Simulation summary

Crystal; Symmetry; System; Theory; Remark; Result
tetragonal Zr2AgAl; P4/mmm, no. 123; -; r²SCAN+rVV10; -; "density of states within about 0.2 eV of the Fermi energy 0.818 states/eV per atom; ⟨vF⟩ 3.752 10⁵ m/s"
orthorhombic CsBrF2; Pnnm, no. 58; biaxial ε∥ = +1%, (010) plane; HSE06; -; theoretical VBM–CBM gap 5.2 eV
tetragonal SrSnC; P4/nmm, no. 129; -; r²SCAN; doubtful; "phonon contribution to the basal-plane electrical resistivity at 300 K 41.36 μΩ-cm; phonon-induced electrical resistivity in the c direction at 300 K 43.57 μΩ-cm; electron-phonon coupling parameter 0.169; electronic mean free path ℓ at 300 K 11.27 nm"
monoclinic B5P2AsBi2; C2, no. 5; -; HSE06; -; theoretical minimum direct band gap 2.091 eV
monoclinic Sr2CdO2Br2; C2/m, no. 12; -; r²SCAN; doubtful: two programs disagree under PBEsol; "a 12.22 Å; average distance from the Cd site to its 2 nearest neighbors 2.029 Å"
D019 Ni3In; -; ε_[1-100] = -0.8%, uniaxial; rev-vdW-DF2; -; net magnetization 0.1 μ_B/atom
orthorhombic RbCu2VS4; Ama2, no. 40; shear strain of +4.5% between the [100] and [010] directions; r²SCAN; -; frequency of the lowest Γ-point optical mode (negative values denote imaginary frequencies) 49.26 cm-1
PdAuCuIn; F222; -; r²SCAN; -; atomic volume 16 Å^3/atom
tetragonal MgYZn2In; I-4m2, no. 119; -; PET-OMat-S (machine-learned potential); -; heat of formation -0.3 eV per atom
hexagonal SrAgSb; P63/mmc, no. 194; -; HSE06; -; theoretical minimum direct band gap 1.108 eV
orthorhombic Mg3HgSSe3; Amm2, no. 38; -; LDA+SOC; doubtful: it includes the strain energy of another functional's geometry; heat of formation -1.0 eV per atom
rhombohedral ZnHfO3; R3c, no. 161; -; r²SCAN; -; heat of formation -2.9 eV per atom